DFT results

We ran Boltzmann equation in PET-MAD, on a structure that the potential relaxed and DFT didn't on IrSbTe (space group P2_13, cubic) (temperature: 300, grain: 50) and found that its orientationally averaged κph at room temperature from the BTE with MLIP force constants is 17.04 W/(m·K), its lattice thermal conductivity along the most conductive direction at room temperature from the Boltzmann transport equation with a machine-learned potential is 17.04 W/(m·K), its lattice contribution to the thermal conductivity at room temperature, minimized over direction (Boltzmann equation, ML interatomic potential) is 17.04 W/(m·K), its κph anisotropy ratio (max/min, 300 K, MLFF + BTE) is 1.00, its κL,avg (300 K, isotopically pure, BTE, MLIP) is 17.54 W/(m·K) and its avg. phonon linewidth/frequency (300 K, BTE, ML potential) is 0.23 %.